Li-Mg-Ga compound LiMg2Ga (Fm-3m) by revTPSS => density of states within about 0.4 eV of the Fermi level 0.244 states/eV per atom
Pt3PdGeSi3 (Pm) by DFT (PBE) => density of states within about 0.4 eV of the Fermi level 0.268 states/eV per atom
gallium selenide GaSe (P63/mmc), (11-20) surface plane, 5.8 Å film by PBE+SOC => density of states within about 0.4 eV of the Fermi level 0.314 states/eV per atom
Ni-Cd-Pb compound Ni2CdPb (P-6m2) by r2SCAN meta-GGA => density of states within about 0.4 eV of the Fermi level 0.536 states/eV per atom
Ti2CN (R-3m), neutral C vacancy, 28-atom cell by DFT-LDA => density of states within about 0.4 eV of the Fermi level 0.315 states/eV per atom
CsO2 (I4/mmm), neutral Cs vacancy, under -2% of biaxial strain in the (001) plane, 24-atom cell by DFT (PBEsol) => density of states within about 0.4 eV of the Fermi level 1.458 states/eV per atom
covellite CuS (P63/mmc), Va_S[0] center (4-fold site), 36-atom cell by DFT-LDA => density of states within about 0.4 eV of the Fermi level 0.394 states/eV per atom
platinum germanide PtGe2 (Pnnm), Ga_Ge center, under +1% of biaxial strain in the (100) plane, 25% Ga by r2SCAN meta-GGA => density of states within about 0.4 eV of the Fermi level 0.429 states/eV per atom
titanium niobium silicide TiNbSi4 (F222), Ti_Nb[0] center, 36-atom cell by rVV10 => density of states within about 0.4 eV of the Fermi level 0.280 states/eV per atom
zirconium niobium nitride Zr4NbN5 (C2/m), O_N center (next to 6 Zr), 6.67% O by WC (remark: doubtful: the cells may differ in a second way, such as a distortion that only some of them made, so their differences needn't come from the stated change) => density of states within about 0.4 eV of the Fermi level 0.324 states/eV per atom
ordered Sn0.75Ge0.25 (P-4m2), Sn_i[0] center, under -1.6% of biaxial strain in the (001) plane, 32-atom cell by DFT (PBE) => density of states within about 0.4 eV of the Fermi level 0.240 states/eV per atom
GaAlNAs (Pmm2), C_N center, 25% C by DFT (PBE) => density of states within about 0.4 eV of the Fermi level 0.179 states/eV per atom
NbWCN (P3m1) by DFT (PBEsol) => density of states within about 0.4 eV of the Fermi level 0.271 states/eV per atom
tantalum tungsten selenide TaWSe4 (P-6m2), Va_W[0] center, 24-atom cell by DFT (PBE) (remark: doubtful) => density of states within about 0.4 eV of the Fermi level 0.691 states/eV per atom
Ti-Mo-Co compound TiMoCo6 (P-6m2), Va_Co[0] center (site 1 of 2), 24-atom cell by r2SCAN+rVV10 (remark: doubtful) => density of states within about 0.4 eV of the Fermi level 0.885 states/eV per atom, spin polarisation near the Fermi level -38.67 %, net spin moment of the cell 10.45 μB, largest spin moment on one atom 1.226 μB
WMoCSi (P3m1), Va_Si[0] center, 36-atom cell by DFT (PBEsol) => density of states within about 0.4 eV of the Fermi level 0.474 states/eV per atom
W-Mo-Pt-Al compound WMoPt3Al7 (P312), Ga_Pt center (site 2 of 3), 16.7% Ga by MS2 => density of states within about 0.4 eV of the Fermi level 0.472 states/eV per atom
Be-Zn compound BeZn (R-3m) by DFT (PBEsol) => density of states within about 0.4 eV of the Fermi level 0.185 states/eV per atom, Drude plasma energy (mean over directions) 5.458 eV, Drude plasma energy (in the basal plane) 5.399 eV, Drude plasma energy (along c) 5.572 eV, resistivity times mean free path, ρλ (mean over directions) 15.57 10⁻¹⁶ Ω m², resistivity times mean free path, ρλ (in the basal plane) 15.66 10⁻¹⁶ Ω m²
Ta2W3Ge2Si8 (Fmm2), Ga_Ge center, 25% Ga by DFT-LDA => density of states within about 0.4 eV of the Fermi level 0.265 states/eV per atom
Rh-Cu-Al compound RhCuAl4 (I422) by DFT (PBE) => density of states within about 0.4 eV of the Fermi level 0.405 states/eV per atom
C14 Laves phase NbFe2 (P63/mmc) by DFT (PBEsol) (remark: doubtful) => density of states within about 0.4 eV of the Fermi level 1.298 states/eV per atom, spin polarisation near the Fermi level 1.54 %, largest spin moment on one atom 0.965 μB
NbWS2Se2 (P-6m2) by rev-vdW-DF2 (remark: doubtful) => density of states within about 0.4 eV of the Fermi level 0.414 states/eV per atom
pyrite-type CuTe2, Cu_Te[0] center, 24-atom cell by r2SCAN meta-GGA => density of states within about 0.4 eV of the Fermi level 0.526 states/eV per atom
Sn4S5TeSe2 (Cm), Sb_S center (site 4 of 4), 1 in 10 by DFT (PBEsol) => density of states within about 0.4 eV of the Fermi level 0.226 states/eV per atom